tetragonal polymorph of ZrO2 (P42/nmc) with titanium replacing 12.5% of the host cations, clamped to the polar phase's (111) plane at 0% biaxial strain, in its own lowest orientation, one quasi-random Zr28Ti4O64 cell / HSE06 on r2SCAN+rVV10 geometries (remark: the same calculation in r2SCAN+rVV10 missed its lab check) / energy relative to the polar Pca21 film 4.1 meV per formula unit
O diffusion in bulk bcc Ta / RPBE (remark: the same calculation in r2SCAN missed its lab check) / migration barrier of the interstitial O 0.89 eV
bare GaAs(110) surface, reaction PH3(g) → PH2* + H* (dissociative adsorption; PH2 goes to the Ga atom and H to the Sb atom) at two bonded surface atoms (bare Ga and bare Sb), 1.35 nm² cell / HSE06-D3(BJ)//r2SCAN+rVV10 (remark: r2SCAN+rVV10 missed its lab check on barriers) / activation barrier (from the adsorbed state) 1.54 eV / transition-state energy (relative to the separated reactants) 0.60 eV / reverse barrier 0.62 eV
otherwise H-covered Si(001)-2×1, reaction Ga(CH3)2* + H* → GaCH3* + CH4(g) (elimination from an adsorbed fragment; the group's CH3 leaves with the other site's H, and its Ga atom bonds to that site) at the two atoms of one dimer (Si-Ga(CH3)2 and Si-H), 2.36 nm² cell / HSE06-D3(BJ)//r2SCAN+rVV10 with a CCSD(T) cluster correction (remark: not checked against measurements) / activation barrier 2.25 eV / reverse barrier (from the adsorbed products) 1.36 eV
interstitial Cl near the interface of amorphous HfO2 on amorphous InGaZn4O7, 3.2 Å into the amorphous InGaZn4O7 from interface 2, bonded to 3 Hf + 1 In + 1 Zn at charge +3, bonded to 2 Zn at charge -1 / HISS (remark: one site in one model; a metastable level in HSE06; not converged with the cell's size; the same calculation in HSE06 missed its lab check) / transition level above valence band of amorphous InGaZn4O7 (+1/0) 1.99 eV
exchange reaction PtF6(g) + SiH2Cl2(g) → PtClF5(g) + SiH2ClF(g) / r2SCAN-D4//ωB97X-D3(BJ) (remark: not checked against measurements; a lower saddle may exist; strong spin-orbit coupling is left out) / transition-state enthalpy at 298 K (relative to the separated reactants, triplet path, step 2 of 2) 4.8 kJ/mol
V_O–H complex near the m-HfO2(001)/a-SiO2 interface, 1.5 Å into the monoclinic HfO2 from interface 1 / HISS (remark: one site in one model; a metastable level in HSE06; the passivant doesn't stay bonded at the defect; the defect moves or rebonds away from this site; its depth differs with its charge; the same calculation in HSE06 missed its lab check) / transition level above valence band of monoclinic HfO2 (+3/+2) 4.47 eV / transition level above valence band of monoclinic HfO2 (+2/+1) 2.94 eV
fluorinated (-111)-oriented slab of monoclinic HfO2 with 18.3 × 10¹⁴ fluorine atoms per cm², reaction HfH4* → Hf vacancy + HfH4(g) at a top Hf atom (originally bonded to 6 F; already out on the surface, 6.3 Å from its lattice site), in a rebuilt form of the surface, 1.31 nm² cell / RPBE//r2SCAN+rVV10 (remark: not checked against measurements; the last uptake includes an O atom's return to its site; the surface has many rebuilt forms, and lower ones may exist; the surface is metastable, as it has a lower form) / desorption energy of the etch product 2.09 eV
C-type Dy2O3, Cu on Dy's site, on the 8a site with 6 O neighbours at a mean 2.28 Å / r2SCAN meta-GGA (remark: the spin is unsure) / unpaired electrons outside 4f shells (charge +2) 0.0 / unpaired electrons outside 4f shells (charge +1) 1 / unpaired electrons outside 4f shells (charge 0) 2 / unpaired electrons outside 4f shells (charge -1) 1 / unpaired electrons outside 4f shells (charge -2) 0.0
InP, S_P-O_P, charge +1, spin 1/2, about Cs symmetry, nucleus: P with 4 In at 2.55 to 2.58 Å, 2.58 Å from the atom with the most spin, mean of 2 alike / DD-PBE0 on HSE06 geometries (remark: this charge is never the stable one) / net spin on the atom (in its Voronoi cell) 0.047 electrons
gas-phase dissociative ionization e⁻ + SeMe(tBu) → Se(tBu)⁺ + CH3 + 2 e⁻ / PBE0-D3(BJ)//ωB97X-D3(BJ) (remark: not checked against measurements) / thermochemical threshold energy at 0 K 10.94 eV
fluorinated bixbyite In2O3(111) at a bridging F coverage of 3.4 nm⁻², Cl atom (bonded to In of the surface) of reacted HCl (split into Cl (on In) and H (on O)), coverage 0.56 per nm² / r2SCAN ΔSCF on r2SCAN+rVV10 geometries (remark: not checked against measurements; other products may be lower) / core-level Cl 2p3/2 binding-energy shift (relative to Cl bonded to H in gaseous HCl) -3.47 eV / initial-state part of the Cl 2p3/2 shift (relative to Cl bonded to H in gaseous HCl) -0.45 eV / final-state (screening) part of the Cl 2p3/2 shift (relative to Cl bonded to H in gaseous HCl) -3.02 eV